Simulation summary

Within r2SCAN+rVV10//PBE0-D3(BJ), the gas-phase reaction MoOF4 → MoF4 + O (remark: not checked against measurements) is found to have a reaction enthalpy Δ_rH at T = 298 K of 623.8 kJ mol⁻¹.
an isolated pair of neutral I and Ir atoms (lowest electronic state found, classical scattering by the repulsive part of the potential, by centre-of-mass energy) was studied in scalar-relativistic CCSD(T) (remark: not checked against measurements), where its cross section for momentum transfer at an energy of 100 eV equals 5.76 Å², its cross section for momentum transfer at an energy of 300 eV equals 3.84 Å², its cross section for momentum transfer at an energy of 1000 eV equals 2.22 Å² and its cross section for momentum transfer at an energy of 3000 eV equals 1.25 Å².